Computed values

crystal  case  theory  remark  common logarithm of the rate in s⁻¹ per empty site for crossing the barrier from the gas at 1 Torr and 25 °C  common logarithm of the rate in s⁻¹ per empty site for crossing the barrier from the gas at 1 Torr and 250 °C  common logarithm of the rate in s⁻¹ per empty site for crossing the barrier from the gas at 1 Torr and 600 °C  log10 of the rate constant in s⁻¹ for reaction from the adsorbed state at 25 °C  log10 of the rate constant in s⁻¹ for reaction from the adsorbed state at 250 °C
H/Si(110) at a coverage of one H on every top-layer Si atom  etch step (*Si)(*SiH)SiF2 + HF(g) → (*SiH)SiF3 + *SiH (HF breaking the Si-Si back bond; once the site has reacted with 1 HF), 1.25 nm² supercell  transition-state theory on HSE06-D3(BJ)//r²SCAN+rVV10 with a CCSD(T) cluster correction  r2SCAN+rVV10 missed its lab check on barriers; a higher saddle may lie on the way  -19.2  -9.8  -4.7  -13.2  -2.6